Relaxed structures from a DFT study of these cases:
- C on O's site with added H near the interface of amorphous Al2O3 on amorphous InGaZnO4
- C on O's site near the interface of amorphous Al2O3 on amorphous InGaZnO4

They can include metastable forms and reference structures, such as a clean host or a free molecule. Learned potentials proposed many of the starting structures, and made any amorphous part.

A periodic cell (Al52CGa20HIn20O157Zn20, charge -1), relaxed in HSE06:
271
Lattice="11 0 0 0 11 0 0 0 25.6374" pbc="T T T"
O 7.6 9.504 0.177
O 0.269 9.921 0.221
Ga 8.249 3.643 0.288
In 2.549 3.989 0.489
O 5.692 7.201 0.606
Zn 6.942 0.24 0.696
Zn 3.538 0.554 0.683
O 8.903 5.226 0.931
Ga 5.704 5.323 1.058
In 3.565 7.523 1.077
O 1.389 7.705 1.114
In 9.414 9.074 1.072
O 5.899 3.227 1.171
In 10.837 6.189 1.161
O 3.848 5.401 1.275
O 3.067 2.247 1.627
O 9.066 2.645 1.647
Zn 10.968 2.921 1.628
O 3.316 9.813 1.594
O 0.397 0.986 1.731
Zn 1.428 9.597 1.85
O 0.869 4.531 2.204
O 5.771 0.303 2.309
O 8.754 10.699 2.479
Ga 5.786 2.114 2.569
C 9.506 7.54 2.606
Zn 8.512 5.651 2.834
O 6.4 5.568 2.859
H 8.468 7.764 2.905
Ga 10.37 0.308 3.081
O 4.319 7.705 3.08
Ga 2.841 2.05 3.425
Zn 8.829 2.805 3.548
O 0.434 9.788 3.539
In 4.287 9.891 3.458
O 1.112 6.788 3.836
O 7.112 2.059 3.853
O 4.593 2.699 3.878
Zn 5.011 4.692 3.978
Ga 1.357 4.931 3.967
Ga 10.707 8.008 4.036
O 2.954 0.389 4.136
In 7.404 10.914 4.164
O 9.263 4.5 4.295
Zn 2.931 7.149 4.321
In 6.037 7.33 4.316
O 1.642 3.039 4.352
O 6.056 9.39 4.379
O 10.12 1.462 4.509
O 3.227 5.187 4.57
Zn 1.648 10.224 5.025
O 7.816 6.941 5.241
O 3.024 8.887 5.15
Ga 5.713 2.407 5.494
O 6.157 4.219 5.557
O 8.755 10.076 5.554
Zn 0.118 2.984 5.653
O 0.856 4.908 5.892
O 10.7 8.201 5.875
O 6.579 0.881 5.969
In 8.243 5.028 5.984
O 5.008 6.846 6.129
In 2.797 4.033 6.353
In 9.796 0.551 6.499
O 4.144 2.319 6.587
Zn 0.309 6.539 6.723
In 8.692 8.255 6.671
O 0.858 10.77 6.74
In 3.873 8.316 6.966
Zn 2.735 0.942 7.117
O 9.748 2.608 7.06
O 1.497 2.546 7.181
O 4.181 10.407 7.334
Zn 5.623 5.402 7.37
O 9.446 6.298 7.419
O 1.775 7.679 7.631
In 6.369 10.841 7.706
O 7.436 4.442 7.814
Ga 0.805 9.271 7.846
O 7.08 8.857 7.892
O 3.981 4.497 8.008
O 8.449 0.439 8.165
In 8.092 2.566 8.514
Ga 4.409 2.722 8.547
O 6.083 1.901 8.669
O 10.135 9.061 8.657
In 0.248 3.029 8.797
Zn 8.58 5.51 9.029
O 3.32 1.185 9.124
O 4.202 8.347 9.07
Ga 3.877 10.24 9.215
O 5.899 6.124 9.273
O 1.957 9.772 9.32
O 10.948 1.129 9.597
Zn 2.246 7.632 9.603
O 9.447 3.79 9.653
In 6.285 8.143 9.675
O 5.672 10.415 9.855
O 1.66 3.9 10.022
In 9.361 10.93 9.993
Zn 1.648 0.503 10.13
O 8.329 7.051 10.245
Ga 9.984 7.908 10.153
Ga 4.682 5.295 10.349
O 4.512 3.436 10.373
O 0.485 6.939 10.423
Zn 6.127 1.282 10.573
O 8.082 1.504 10.611
O 3.203 6.426 10.773
Ga 2.861 3.012 11.182
O 9.737 9.376 11.317
In 1.2 5.326 11.607
O 2.171 1.407 11.715
In 9.211 2.849 11.722
O 3.375 9.357 11.862
O 5.433 5.929 12.022
Zn 7.537 6.258 11.974
Ga 4.215 7.512 11.988
O 5.887 8.478 11.965
O 5.242 1.229 12.26
O 10.948 3.702 12.27
O 8.111 4.505 12.403
Zn 5.007 10.333 12.367
O 2.841 4.247 12.516
O 10.132 1.098 12.811
Ga 0.956 1.27 13.075
Ga 9.789 8.93 13.111
O 8.292 7.75 13.221
Zn 4.353 4.892 13.431
O 0.543 8.281 13.442
Ga 2.29 9.117 13.353
O 3.267 7.355 13.53
Ga 5.931 2.037 13.715
O 0.611 5.613 13.657
O 7.779 2.179 13.814
Ga 6.682 8.435 13.769
O 1.539 10.752 13.942
O 5.872 3.841 14.037
Al 0.068 3.998 14.052
Al 7.759 4.048 14.067
O 6.246 10.184 14.077
O 1.028 2.545 14.347
O 9.486 9.931 14.6
Al 0.656 6.98 14.663
In 9.305 1.062 14.798
O 9.454 3.823 14.846
O 7.474 5.571 15.043
O 3.108 9.224 15.129
O 5.747 7.599 15.226
Al 3.649 7.502 15.34
O 5.316 1.444 15.396
O 4.132 5.694 15.358
O 10.203 7.23 15.611
Al 1.949 10.432 15.685
Al 6.186 10.923 15.678
Al 5.835 5.673 15.825
O 1.98 6.772 15.761
O 3.081 3.405 15.861
Al 1.412 2.529 16.099
O 0.678 4.27 16.128
Al 2.459 5.051 16.107
Al 8.64 6.485 16.061
Al 9.833 8.966 16.053
O 7.825 0.305 16.229
O 2.241 1 16.33
Al 4.599 2.754 16.435
O 8.194 8.24 16.371
O 0.459 9.659 16.394
O 10.534 1.877 16.454
Al 9.834 3.578 16.664
O 5.752 4.092 16.789
O 5.532 9.742 16.797
Al 6.513 8.209 16.933
O 8.081 2.801 17.24
O 8.93 5.138 17.199
O 3.966 7.66 17.303
O 6.661 6.382 17.361
Al 7.292 4.313 17.625
O 2.722 10.154 17.698
Al 7.898 1.148 17.779
O 4.287 1.926 17.944
O 2.53 5.217 17.877
Al 4.19 9.308 17.851
O 1.537 2.583 18.076
Al 0.979 9.579 18.108
Al 2.626 1.05 18.162
Al 2.738 6.881 18.35
O 10.316 3.512 18.497
O 6.482 0.531 18.646
Al 1.145 4.313 18.631
O 1.373 7.942 18.574
O 10.195 9.092 18.594
Al 10.887 1.796 18.653
O 6.738 8.489 18.711
O 0.869 0.214 18.834
O 9.327 0.813 18.751
O 0.107 5.75 18.881
Al 7.202 6.777 19.145
Al 9.457 5.043 19.219
O 7.466 4.734 19.331
O 8.937 6.825 19.338
Al 10.69 7.433 19.289
Al 5.107 1.494 19.479
O 4.552 9.342 19.628
Al 9.481 10.311 19.666
Al 6.378 9.959 19.794
O 3.334 0.865 19.895
O 3.462 6.749 19.961
O 1.859 4.266 20.347
O 5.943 6.381 20.336
O 0.448 1.929 20.45
O 5.966 2.8 20.444
O 7.99 10.179 20.502
Al 0.973 0.213 20.724
Al 6.14 4.618 20.782
Al 4.854 7.762 20.751
O 2.042 9.757 20.828
O 5.566 0.345 20.879
O 9.785 4.681 20.939
O 0.102 7.464 21.012
Al 3.742 10.438 20.963
Al 2.945 5.483 21.065
O 10.438 10.397 21.092
O 6.213 8.78 21.44
Al 1.293 3.016 21.479
O 4.366 4.566 21.628
Al 6.581 1.662 21.806
Al 0.066 5.768 21.821
Al 1.653 8.185 21.771
O 3.621 8.314 21.99
Al 7.591 9.625 22.132
O 8.239 2.337 22.206
O 1.839 6.308 22.159
O 7.173 4.859 22.283
Al 8.853 4.204 22.38
O 1.006 0.482 22.526
O 2.689 2.458 22.48
O 0.481 4.015 22.652
O 3.865 10.948 22.761
Al 4.13 3.367 22.91
Al 10.611 10.249 22.876
O 6.991 0.115 22.997
O 9.058 9.069 22.964
O 5.59 2.391 23.116
O 9.755 5.922 23.057
Al 2.467 0.868 23.308
O 0.79 8.889 23.257
O 5.026 6.489 23.507
Al 4.149 7.953 23.622
Al 6.554 5.77 23.688
Al 9.275 7.452 23.736
Al 5.352 10.866 23.741
Al 8.695 1.713 23.817
O 9.303 3.512 24.134
O 9.987 0.53 24.152
O 7.574 7.164 24.175
O 5.374 9.153 24.234
Al 0.066 3.943 24.334
O 4.024 3.474 24.672
O 2.837 8.058 24.758
O 2.14 0.566 24.965
Al 5.695 2.68 25.009
O 6.6 4.585 25.037
Al 1.039 8.393 24.999
O 7.506 1.961 25.146
O 10.318 7.65 25.136
O 5.193 0.839 25.224
Al 6.575 8.244 25.181
O 0.534 2.577 25.336
O 0.949 5.139 25.251
Al 0.434 0.75 25.508

A periodic cell (Al52Ga20In20O158Zn20), relaxed in r2SCAN:
270
Lattice="11 0 0 0 11 0 0 0 25.6374" pbc="T T T"
O 7.61 9.642 0.134
In 2.414 3.835 0.298
O 0.451 10.067 0.31
O 5.618 6.942 0.471
Zn 6.778 0.225 0.707
Zn 3.401 0.505 0.708
In 3.595 7.437 1.034
O 5.692 3.112 1.06
Ga 5.499 5.09 1.057
In 9.476 9.342 1.07
O 3.653 5.272 1.187
O 1.525 7.72 1.181
O 8.999 3.804 1.325
In 10.812 6.446 1.433
O 10.947 1.363 1.52
Zn 10.831 3.26 1.474
O 8.611 6.248 1.498
O 7.975 7.601 1.476
O 2.825 2.171 1.64
O 3.311 9.856 1.67
Zn 1.361 9.467 2.119
O 5.932 0.377 2.436
Ga 5.948 2.253 2.635
O 0.422 4.766 2.623
O 9.003 10.726 2.592
O 10.49 8.278 2.662
O 6.255 5.258 2.842
Zn 8.131 4.434 2.899
O 4.573 7.718 2.91
Ga 10.553 0.659 3.151
In 6.672 7.373 3.263
Ga 2.952 2.013 3.425
In 4.473 9.914 3.379
O 7.546 2.328 3.487
O 0.927 10.524 3.649
O 4.641 2.794 3.812
Ga 1.501 4.677 4.049
In 7.54 0.057 4.057
Ga 9.845 8.63 4.325
O 6.262 9.299 4.335
Zn 3.326 7.202 4.365
O 3.575 0.579 4.471
Zn 5.048 4.754 4.462
O 3.127 5.404 4.499
O 8.374 7.461 4.51
O 10.346 1.762 4.576
O 1.913 2.955 4.569
O 8.617 4.527 4.748
O 3.392 8.891 5.092
Zn 2.067 10.355 5.211
O 9.118 10.172 5.298
Zn 7.459 2.919 5.397
Zn 10.15 3.525 5.4
Ga 4.821 1.829 5.58
O 6.506 0.98 5.682
O 0.588 4.872 5.736
O 5.838 6.448 5.694
O 10.885 8.284 5.81
O 5.685 3.594 5.971
In 8.003 6.04 6.016
In 5.307 8.493 6.211
In 10.254 0.806 6.458
Zn 0.269 6.558 6.642
O 8.929 2.463 6.689
In 2.19 3.685 6.662
O 3.57 2.059 6.945
O 1.081 10.628 6.885
O 4.76 10.437 7.033
In 9.212 8.844 7.129
Zn 5.589 5.129 7.402
O 9.443 6.682 7.449
O 0.715 2.424 7.542
O 7.137 8.727 7.472
In 6.732 10.978 7.587
O 7.535 4.776 7.694
O 1.734 7.309 7.658
O 3.695 4.624 7.88
Ga 1.214 9.026 7.957
O 8.863 10.926 7.98
Zn 2.011 0.955 8.101
O 4.533 8.015 8.244
In 7.963 2.852 8.474
O 6.108 1.863 8.564
Ga 4.378 2.737 8.579
Zn 3.21 6.538 8.613
Ga 4.203 9.811 8.671
O 10.546 8.982 8.861
Zn 8.825 5.614 9.019
O 2.434 9.897 9.088
O 5.866 5.982 9.313
In 6.457 7.994 9.423
O 3.317 1.481 9.523
In 0.237 2.938 9.617
O 5.8 10.167 9.632
O 9.347 3.812 9.684
O 0.448 0.854 9.902
O 1.939 3.919 10.033
In 9.655 10.877 9.992
O 8.307 7.132 10.225
O 4.772 3.451 10.33
Ga 10.107 7.816 10.306
Zn 6.183 1.021 10.445
O 8.156 1.375 10.395
O 0.107 6.379 10.446
Ga 4.864 5.239 10.641
O 3.347 6.491 10.627
Zn 2.235 10.987 10.715
Ga 3.099 2.824 11.105
O 9.855 9.317 11.389
In 1.47 5.362 11.566
In 8.976 2.683 11.825
Ga 4.186 7.564 11.947
O 3.177 9.527 11.879
O 2.335 1.402 12.004
O 10.915 3.487 12.013
Zn 7.613 6.281 11.98
O 5.736 8.592 12.053
O 5.314 1.194 12.154
O 5.516 6.015 12.202
O 3.091 4.234 12.371
O 8.129 4.509 12.441
Zn 4.903 10.359 12.471
O 10.094 1.044 12.869
Ga 0.927 1.263 13.134
O 8.226 7.749 13.236
Ga 9.754 8.887 13.158
O 0.503 8.171 13.427
Ga 2.181 9.096 13.397
Zn 4.39 4.887 13.541
O 3.214 7.362 13.471
O 0.652 5.454 13.589
Ga 5.926 1.98 13.675
O 7.794 2.15 13.769
Al 10.929 3.894 13.756
Ga 6.597 8.435 13.767
O 5.88 3.771 14.039
O 1.379 10.703 14.024
Al 7.726 4.052 14.1
O 6.218 10.208 14.111
O 0.959 2.619 14.365
Al 0.626 6.839 14.6
O 9.468 9.868 14.652
O 9.47 3.852 14.82
In 9.294 0.988 14.858
O 7.423 5.553 15.076
O 3.074 9.211 15.127
Al 3.62 7.493 15.332
O 5.721 7.611 15.27
O 5.296 1.439 15.38
O 4.128 5.69 15.374
O 10.195 7.14 15.565
O 1.954 6.714 15.706
Al 1.905 10.397 15.736
Al 6.151 10.92 15.712
O 3.048 3.389 15.866
Al 5.814 5.704 15.909
Al 1.363 2.517 16.128
Al 8.64 6.428 16.055
Al 9.848 8.88 16.07
Al 2.457 5.035 16.152
O 7.799 0.26 16.262
O 2.199 0.983 16.337
Al 4.576 2.738 16.435
O 8.22 8.175 16.415
O 10.513 1.86 16.454
O 0.684 4.247 16.476
O 0.437 9.598 16.457
Al 9.841 3.566 16.689
O 5.724 4.084 16.82
O 5.514 9.736 16.837
Al 6.534 8.222 16.956
O 8.056 2.746 17.206
O 8.898 5.1 17.208
O 3.929 7.652 17.298
O 6.625 6.389 17.418
Al 7.287 4.249 17.642
O 2.694 10.123 17.712
Al 7.89 1.11 17.808
O 4.263 1.873 17.933
O 2.591 5.217 17.911
Al 4.172 9.287 17.88
Al 2.596 1.006 18.181
O 1.512 2.512 18.151
Al 0.957 9.53 18.171
Al 2.762 6.87 18.394
Al 1.11 4.304 18.507
O 10.233 3.449 18.577
O 1.367 7.888 18.61
O 6.477 0.489 18.687
O 6.805 8.506 18.729
O 10.185 9.037 18.668
O 9.309 0.773 18.796
Al 10.869 1.772 18.751
O 0.845 0.172 18.894
O 0.064 5.704 18.914
Al 7.212 6.791 19.153
Al 9.439 4.984 19.314
Al 10.683 7.383 19.344
O 7.48 4.63 19.357
O 8.925 6.768 19.433
Al 5.064 1.415 19.466
O 4.577 9.28 19.65
Al 9.47 10.269 19.713
Al 6.39 9.919 19.826
O 3.351 0.76 19.907
O 3.494 6.75 19.993
O 1.825 4.271 20.302
O 5.963 6.34 20.317
O 5.932 2.733 20.411
O 0.405 1.891 20.54
O 7.988 10.15 20.578
Al 6.115 4.574 20.722
Al 0.965 0.173 20.773
Al 4.877 7.69 20.818
O 2.014 9.694 20.846
O 5.567 0.264 20.929
Al 2.949 5.442 21.023
Al 3.731 10.306 21.019
O 9.75 4.671 21.09
O 0.121 7.416 21.061
O 10.428 10.357 21.141
Al 1.305 3.034 21.462
O 4.368 4.497 21.533
O 6.245 8.691 21.485
Al 6.488 1.602 21.735
Al 1.678 8.148 21.826
Al 0.159 5.753 21.887
O 3.678 8.391 22.021
O 8.182 2.108 22.195
O 7.152 4.739 22.233
O 1.952 6.324 22.17
Al 7.633 9.476 22.17
O 2.726 2.371 22.349
Al 8.709 3.861 22.255
O 1.033 0.39 22.578
O 0.662 4.09 22.681
Al 4.127 3.31 22.807
O 3.89 10.874 22.834
Al 10.652 10.182 22.908
O 9.108 9 23.015
O 5.576 2.314 23.09
O 7.048 10.982 23.116
Al 2.5 0.864 23.292
O 5.067 6.444 23.272
O 0.801 8.831 23.334
O 10.249 6.034 23.387
Al 6.585 5.754 23.612
Al 4.232 7.9 23.639
Al 8.386 1.144 23.725
Al 5.351 10.669 23.826
Al 9.42 7.461 23.888
O 9.229 3.743 23.976
O 9.942 0.434 24.157
O 7.691 7.051 24.214
Al 10.937 4.349 24.258
O 5.498 8.99 24.348
O 3.965 3.416 24.567
O 2.895 8.074 24.751
O 6.551 4.527 24.947
O 2.127 0.793 24.957
Al 5.558 2.548 24.955
O 7.479 1.869 25.097
Al 1.124 8.495 25.103
O 5.128 0.741 25.239
O 0.493 2.801 25.169
Ga 8.115 3.632 25.446
O 10.315 7.841 25.368
Al 6.788 8.08 25.42
Al 0.392 0.92 25.457
O 0.77 5.236 25.562
